Simulation summary

DFT-PBEsol predicts that Cu3Mg in Pm-3m has a theoretical band-gap energy of 0.0 eV.
DFT-r2SCAN predicts that Mo₄WSc in No. 12 (-1% uniaxial strain along [001]) has a longest W bond length in the first coordination shell of 2.782 Å and an average transverse strain of 0.246 %.
DFT-r2SCAN predicts that Al₇NiRh₂Ru₄ in No. 12 has an a-axis lattice constant of 12.56 Å, a lattice parameter b of 4.190 Å, a lattice parameter c of 8.883 Å, a ρ of 7.827 g cm⁻³, an average nearest-neighbor distance ⟨dNN⟩ of 2.539 Å and a β (conventional cell) of 128.9 °.
DFT-PBEsol predicts that Au₃Ta₅ in No. 123 has a lowest zone-center optical phonon frequency (negative if imaginary) of 37.16 cm-1.
TM predicts that HgAgCr₄Se₈ in No. 216 (spins up-up-down-down) has a maximum local spin moment of 2.841 μ_B and an energy relative to the ferromagnetically initialized state of 64.82 meV per Cr atom.
MS1 gives PdSn4 in Ccce (+1% uniaxial strain along [100]) a ΔE vs. the undeformed cell of 0.639 meV atom⁻¹ and a σ (uniaxial, tension positive) of 0.954 GPa.
optB88-vdW predicts that ZnIr₂Fe in No. 123 (+1% biaxial strain in the (001) plane) has a theoretical band-gap energy of 0.0 eV.
r2SCANh predicts that TlICl₆ in No. 166 has a theoretical direct gap Eg,dir of 2.933 eV.